## rhombohedral CoPdNi3 in R3m, #160
EAM (force field) results
elastic constant C44: 52.22 GPa
Poisson's ratio (Hill average): 0.332
longitudinal speed of sound in a polycrystal: 5.057 km/s
transverse speed of sound in a polycrystal: 2.535 km/s
elastic Debye temperature: 370.6 K

## rhombohedral Ga3AlP3Sb in R3m, #160
DFT-PBEsol results
elastic constant C44: 37.02 GPa
Poisson's ratio (Hill average): 0.269
Vickers hardness (empirical estimate): 5.930 GPa
longitudinal speed of sound in a polycrystal: 5.426 km/s
transverse speed of sound in a polycrystal: 3.049 km/s
elastic Debye temperature: 359.6 K

## γ-H4NBr in P4/nmm
PET-MAD-S 1.6+D3(BJ) (machine-learned potential) results
elastic constant C44: 13.95 GPa
Poisson's ratio (Hill average): 0.185

## tetragonal NaTaN2 in I-42d, #122
PET-MAD-S 1.6 (machine-learned potential) results
elastic constant C44: 47.91 GPa
Poisson's ratio (Hill average): 0.276
longitudinal speed of sound in a polycrystal: 4.153 km/s
transverse speed of sound in a polycrystal: 2.310 km/s
elastic Debye temperature: 305.3 K

## tetragonal Cr4Fe5 in I4/mmm, #139
PET-OMat-S (machine-learned potential) results
elastic constant C44: 104.2 GPa
Poisson's ratio (Hill average): 0.262
longitudinal speed of sound in a polycrystal: 5.930 km/s
transverse speed of sound in a polycrystal: 3.367 km/s
elastic Debye temperature: 495.4 K

## trigonal InAlPSb in P3m1, #156
PET-OMat-S (machine-learned potential) results
elastic constant C44: 19.36 GPa
Poisson's ratio (Hill average): 0.309
Vickers hardness (empirical estimate): 3.209 GPa

## tetragonal Ag3Cu7 in P4mm, #99
MEAM (force field) results
elastic constant C44: 81.86 GPa
Poisson's ratio (Hill average): 0.326
longitudinal speed of sound in a polycrystal: 4.640 km/s
transverse speed of sound in a polycrystal: 2.357 km/s
elastic Debye temperature: 331.9 K

## trigonal GaGeTe3 in P-31m, #162
r2SCAN+D3(BJ) results
elastic constant C44: 6.45 GPa
Poisson's ratio (Hill average): 0.279

## tetragonal MgLuNO in P4/mmm, #123
SevenNet-l3i5 (machine-learned potential) results
elastic constant C44: 109.6 GPa
Poisson's ratio (Hill average): 0.225
longitudinal speed of sound in a polycrystal: 6.225 km/s
transverse speed of sound in a polycrystal: 3.708 km/s
elastic Debye temperature: 533.9 K

## tetragonal rubidium manganese trichloride (RbMnCl3) in P4/mbm, #127
PET-OMat-S (machine-learned potential) results
remark: not the ground state
elastic constant C44: 16.11 GPa
highest zone-centre vibration of the computed cell: 252.7 cm⁻¹
Poisson's ratio (Hill average): 0.291
longitudinal speed of sound in a polycrystal: 4.155 km/s
transverse speed of sound in a polycrystal: 2.256 km/s
elastic Debye temperature: 251.6 K

## tetragonal ScTi2Ir9 in P4/mmm, #123
PET-MAD-S 1.6 (machine-learned potential) results
elastic constant C44: 200.9 GPa
Poisson's ratio (Hill average): 0.243

## tetragonal YAgCu in I4mm, #107
PET-OMAD-S (machine-learned potential) results
elastic constant C44: 34.32 GPa
Poisson's ratio (Hill average): 0.338
longitudinal speed of sound in a polycrystal: 4.091 km/s
transverse speed of sound in a polycrystal: 2.023 km/s
elastic Debye temperature: 254.4 K

## rhombohedral Ga6AlN7 in R3m, #160
MACE-MPA-0 (machine-learned potential) results
elastic constant C44: 85.08 GPa
Poisson's ratio (Hill average): 0.240
Vickers hardness (empirical estimate): 14.84 GPa

## trigonal Ti2PtSe6 in P-31m, #162
rev-vdW-DF2 results
elastic constant C44: 9.37 GPa
highest zone-centre vibration of the computed cell: 270.8 cm⁻¹
Poisson's ratio (Hill average): 0.317

## tetragonal NbPdZn2 in P4/mmm, #123
PET-MAD-S 1.6 (machine-learned potential) results
elastic constant C44: 87.14 GPa
Poisson's ratio (Hill average): 0.372
longitudinal speed of sound in a polycrystal: 4.529 km/s
transverse speed of sound in a polycrystal: 2.042 km/s
elastic Debye temperature: 278.3 K

## tetragonal KTlSe2 in I4/mcm, #140
PET-MAD-S 1.6 (machine-learned potential) results
elastic constant C44: 9.42 GPa
Poisson's ratio (Hill average): 0.259
longitudinal speed of sound in a polycrystal: 2.557 km/s
transverse speed of sound in a polycrystal: 1.459 km/s
elastic Debye temperature: 156.1 K

## chalcopyrite zinc germanium phosphide
HSE12s results
elastic constant C44: 70.43 GPa
Poisson's ratio (Hill average): 0.234
longitudinal speed of sound in a polycrystal: 6.177 km/s
transverse speed of sound in a polycrystal: 3.640 km/s
elastic Debye temperature: 441.5 K
lab value: Debye temperature 420 K (chalcopyrite)

## Ni3AuSb8 in R-3
PET-OMat-S (machine-learned potential) results
elastic constant C44: 50.83 GPa
Poisson's ratio (Hill average): 0.279
longitudinal speed of sound in a polycrystal: 4.106 km/s
transverse speed of sound in a polycrystal: 2.275 km/s
elastic Debye temperature: 269.3 K

## hexagonal CrIr5 in P-62m, #189
SevenNet-l3i5 (machine-learned potential) results
elastic constant C44: 92.64 GPa
Poisson's ratio (Hill average): 0.358
longitudinal speed of sound in a polycrystal: 4.839 km/s
transverse speed of sound in a polycrystal: 2.275 km/s
elastic Debye temperature: 315.3 K

## tetragonal La4InTe3 in I4/mmm, #139
MACE-MPA-0 (machine-learned potential) results
elastic constant C44: 10.95 GPa
Poisson's ratio (Hill average): 0.295
longitudinal speed of sound in a polycrystal: 3.527 km/s
transverse speed of sound in a polycrystal: 1.903 km/s
elastic Debye temperature: 194.3 K

## tetragonal Ga2S2Te in I4_1md, #109
PET-MAD-S 1.6 (machine-learned potential) results
elastic constant C44: 23.69 GPa
Poisson's ratio (Hill average): 0.209
longitudinal speed of sound in a polycrystal: 3.816 km/s
transverse speed of sound in a polycrystal: 2.314 km/s
elastic Debye temperature: 257.4 K

## Ca3PClBr2 in P4/mmm
DFT-PBEsol results
elastic constant C44: 18.80 GPa
Poisson's ratio (Hill average): 0.233
longitudinal speed of sound in a polycrystal: 5.031 km/s
transverse speed of sound in a polycrystal: 2.967 km/s
elastic Debye temperature: 325.7 K

## V4Co4Ni in I4/mmm
PET-OMat-S (machine-learned potential) results
elastic constant C44: 120.3 GPa
highest zone-centre vibration of the computed cell: 318.0 cm⁻¹
energy of mixing from V4Co5 and V4Ni5 in the I4/mmm structure: 6.006 meV/atom
Poisson's ratio (Hill average): 0.341
longitudinal speed of sound in a polycrystal: 6.261 km/s
transverse speed of sound in a polycrystal: 3.075 km/s

## tetragonal BePbSb2 in I-42d, #122
PET-OMAD-S (machine-learned potential) results
elastic constant C44: 28.13 GPa
highest zone-centre vibration of the computed cell: 494.1 cm⁻¹
Poisson's ratio (Hill average): 0.303
longitudinal speed of sound in a polycrystal: 3.340 km/s
transverse speed of sound in a polycrystal: 1.775 km/s
elastic Debye temperature: 193.2 K